Simulation summary

Formula; Symmetry; Case; Theory; Remark; Result
clean InP(110) slab; -; "C atom (bonded to 3 F and C; one of 2 alike) of intact adsorbed hexafluoroacetylacetone (enol), 0.68 nm⁻² coverage"; HSE06 ΔSCF on r2SCAN+rVV10 geometries; "not checked against measurements; less sure, as electrons probably drifted into a level that the hole pulls down"; C 1s core-level shift relative to C bonded to 3 F and C in gas-phase Hhfac, averaged over 2 such atoms -2.31 eV
tetragonal rutile SnO2; -; Ni_Sn center, spin-1/2 center with charge +1 and roughly C_2v symmetry; DFT-HSE06; -; "total spin population on the Ni atoms -0.02 electrons; total spin population on the O atoms 1.04 electrons; total spin population on the Sn atoms -0.01 electrons"
gaseous CF3Cl; -; name: chlorotrifluoromethane; binary-encounter-Bethe (BEB) theory on G0W0 levels//ωB97X-D3(BJ); not checked against measurements; "electron-impact ionisation rate coefficient for Maxwellian electrons at kT = 2 eV 3.8e-17 m³/s; electron-impact ionisation rate coefficient for Maxwellian electrons at kT = 3 eV 5.1e-16 m³/s; electron-impact ionisation rate coefficient for Maxwellian electrons at kT = 5 eV 5e-15 m³/s; electron-impact ionisation rate coefficient for Maxwellian electrons at kT = 10 eV 3.6e-14 m³/s"
ordered Hf0.5Zr0.5O2; Pc; La_Hf-H_i associate, polar orthorhombic phase, Hf and Zr in alternate (001) planes, charge +1, spin 1/2, about C1 symmetry, nucleus: Zr with 7 O at 2.01 to 2.35 Å, 2.11 Å from the atom with the most spin; DFT-HSE06; a lower, rearranged state exists; "quadrupolar coupling constant of ⁹¹Zr -16.3 MHz; asymmetry of the EFG tensor 0.76; ∫(ρ↑ − ρ↓) dV over the atom's Voronoi cell -0.012 electrons; PAW-sphere s spin population of the atom -0.003 electrons; d contribution to the site's PAW-sphere spin magnetisation -0.009 electrons"